| Crystal | Symmetry | Case | experimental value | Theory | Remark | Result |
|---|---|---|---|---|---|---|
| Zn2HgBeTe4 | C2 | - | - | PET-OMat-S+D3(BJ) (machine-learned potential) | - | shear modulus (Hill average) 21.87 GPa; Young's modulus (Hill average) 57.12 GPa; highest zone-centre vibration of the computed cell 451.0 cm⁻¹; energy relative to the Pmm2 order with 29% unlike pairs 1.234 meV/atom |
| ZrY2O5 | Pnma | under uniaxial strain of +1% in the [001] direction | - | MACE-MPA-0 (machine-learned potential) | - | volume 14.9 Å³ per atom |
| Ta3C2 | R3m | - | - | PET-OMAD-S (machine-learned potential) | - | elastic constant C44 46.46 GPa; Poisson's ratio (Hill average) 0.346; longitudinal speed of sound in a polycrystal 4.915 km/s; transverse speed of sound in a polycrystal 2.385 km/s; elastic Debye temperature 343.0 K |
| RuMoSi | F-43m | - | - | GGA-PBEsol | - | lowest optical phonon at the zone centre (negative if imaginary) 230.9 cm⁻¹ |
| WSSe | - | sheet | - | vdW-DF-C09 | doubtful | electron affinity 3.74 eV |
| Ca3SrO4 | R-3m | - | - | SevenNet-l3i5+D3(BJ) (machine-learned potential) | - | volume 14.6 Å³ per atom |
| SnZnPAs | Pmm2 | under uniaxial strain of -1% in the [010] direction | - | PET-OMat-S (machine-learned potential) | without LO-TO splitting | highest zone-center phonon frequency 303 cm⁻¹ |
| TaRuP2 | Pmm2 | - | - | GGA-PBEsol | - | density 10.07 g/cm³; mean distance to the nearest neighbour 2.439 Å; lattice constant a 3.151 Å; lattice constant b 3.351 Å; lattice constant c 5.373 Å; mean distance from the Ru site to its 6 nearest neighbours 2.424 Å |
| Cs2FBr | P4/mmm | - | - | PET-MAD-S 1.6 (machine-learned potential) | - | shear modulus (Hill average) 7.34 GPa; Young's modulus (Hill average) 18.94 GPa; elastic constant C11 24.81 GPa; elastic constant C12 15.95 GPa; elastic constant C13 5.14 GPa; elastic constant C33 32.91 GPa |
| Ga3In4P6As | Cm | under +3.38% shear between [010] and [100] | - | HSE | - | calculated band gap 1.49 eV |
| L10 PdMn | - | under +4.5% shear between [100] and [001] | unstrained PdMn (CuAuI type, P4/mmm): ordered moment = 4.4 μB (for Mn, 298 K, neutron diffraction) | GGA-PBE | - | density of states within about 0.4 eV of the Fermi level 0.464 states/eV per atom; largest spin moment on one atom 3.811 μB; energy relative to the unstrained cell 8.481 meV/atom; shear stress 4.100 GPa |
| polar orthorhombic HfO2 | Pca21 | biaxial ε_∥ = -1%, (001) plane | - | GGA-PBEsol | - | longest distance from Hf to its first shell of neighbours 2.201 Å; strain normal to the (001) plane 0.675 % |
| Ti2CaSrO6 | I-42m | biaxial ε_∥ = -2.4%, (001) plane | - | r²SCAN | - | hole mass (harmonic mean over directions) 1.065 m_e; energy relative to the unstrained cell 14.10 meV/atom; mean in-plane stress, positive in tension -8.396 GPa |
| Re2WTaTe8 | Pm | - | - | rev-vdW-DF2 | doubtful: it includes the strain energy of another functional's geometry | formation energy -0.10 eV per atom |
| AgTa | Cmmm | - | - | GGA-PBE | - | density of states within about 0.2 eV of the Fermi level 0.684 states/eV per atom; mean Fermi velocity 5.589 10⁵ m/s |
| Ge2SSe | P21/m | - | - | DFT-LDA | - | volume 20.1 Å³ per atom |
| Ti3HfSi4 | Pm | biaxial ε_∥ = +1.5%, (001) plane | - | TPSS | - | calculated band gap 0.00 eV |
| Co2RhRu | C2/m | biaxial ε_∥ = +1%, (100) plane | - | GGA-PBE | - | longest distance from Rh to its first shell of neighbours 2.657 Å; strain normal to the (100) plane -0.476 % |
| orthorhombic TaLaO4 | - | biaxial ε_∥ = +1.2%, (001) plane | - | WC | - | energy relative to the unstrained cell 2.758 meV/atom; mean in-plane stress, positive in tension 2.751 GPa |
| Cd4SiS6 | Cc | - | - | AM05 | - | formation energy -0.64 eV per atom |
| La3Ag | P63/mmc | - | - | PBE+D3(BJ) | - | density of states within about 0.2 eV of the Fermi level 1.282 states/eV per atom |
| NiAs-type MoN | P63/mmc | -0.5% biaxial strain in the (0001) plane | unstrained MoN (hexagonal): density = 9.18 g/cm³ (theoretical (full) density) | GGA-PBEsol | - | lattice constant a 2.819 Å; lattice constant c 5.658 Å; density 9.382 g/cm³; mean distance to the nearest neighbour 2.156 Å; shortest distance from Mo to its first shell of neighbours 2.156 Å; longest distance from Mo to its first shell of neighbours 2.156 Å |
| GaAl2B2N5 | R3m | - | - | PET-OMat-S (machine-learned potential) | - | formation energy -0.84 eV per atom |
| InGa5N6 | Cm | -1.5% biaxial strain in the (001) plane, other dimensions held | - | HSE06@PBE | - | calculated smallest direct gap 2.647 eV |